Compound & Symmetry & System & Functional & Remark & Result \\
\hline
rock-salt NbC & Fm-3m & +1.6% biaxial strain in the (001) plane & PBE+SOC & - & electronic DOS in a window of about ±0.2 eV centered on the Fermi energy 0.382 states/eV per atom; average electron speed at the Fermi level 7.770 10⁵ m/s \\
monoclinic ordered Ta$_{1.5}$Nb$_{0.5}$O$_{5}$ & Pm & +1% uniaxial strain along [010] & DFT (PBE) & - & computed E$_{gap}$ 1.58 eV \\
GeS & - & sheet, on the lattice of GeSe & hybrid DFT (HSE06) & - & E$_{vac}$ − E$_{VBM}$ 5.73 eV \\
tetragonal ordered CdSe$_{0.5}$Te$_{0.5}$ & P-4m2 & -2.4% biaxial strain in the (001) plane, other dimensions held & DFT (PBEsol) & - & frequency of the lowest Γ-point optical mode (negative values denote imaginary frequencies) 22.62 cm-1 \\
tetragonal ordered ZnS$_{0.4}$Se$_{0.4}$Te$_{0.2}$ & I-4m2 & - & DFT (PBEsol) & - & elastic constant C$_{33}$ 87.77 GPa; elastic constant C$_{44}$ 38.36 GPa; Poisson's ratio ν$_{H}$ in the Hill approximation 0.309; longitudinal sound velocity v$_{l}$ (polycrystalline) 4.548 km/s; transverse wave speed c$_{T}$ in a polycrystalline solid 2.389 km/s; Θ$_{D}$ (elastic) 283.5 K \\
In2GaNAs2 & Imm2 & - & PW91 & - & electronic DOS in a window of about ±0.2 eV centered on the Fermi energy 0.080 states/eV per atom \\
Au$_{3}$Ga$_{3}$Se$_{4}$Te$_{2}$ & - & sheet, on the lattice of In3Ga3Se4Te2 & DFT (PBE) & - & average nearest-neighbor distance 2.517 Å; thickness d from the bottommost to the topmost atom 6.023 Å; average of the 4 shortest interatomic distances from the Au site 2.828 Å \\
Na2ZnBr4 & Pnma & - & DFT (r2SCAN) & - & distance from Na to its farthest first-shell neighbor 3.008 Å \\
InGaSeTe & P-6m2 & - & PBE+D3(BJ) & without LO-TO splitting & highest Γ-point phonon frequency 283 cm-1 \\
vesignieite BaH$_{2}$Cu$_{3}$V$_{2}$O$_{10}$ & C2/m & +2% biaxial strain in the (010) plane & DFT (PBE) & - & electronic DOS in a window of about ±0.4 eV centered on the Fermi energy 0.406 states/eV per atom; strain-induced change in total energy 4.268 meV atom⁻¹; mean in-plane stress (negative in compression) 2.506 GPa \\
trigonal Zr$_{5}$HfCN$_{5}$ & P3m1 & +3% uniaxial strain along [1-100] & DFT (PBEsol) & - & unit cell dimension a 3.300 Å; length of lattice vector c 15.65 Å; ρ$_{calc}$ 8.219 g/cm3; average nearest-neighbor distance 2.277 Å; minimum first-shell coordination distance d$_{min}$ of Hf 2.266 Å; distance from Hf to its farthest first-shell neighbor 2.332 Å \\
B27 TiSi & - & - & DFT (PBEsol) & - & V/N 14.5 A^3/atom \\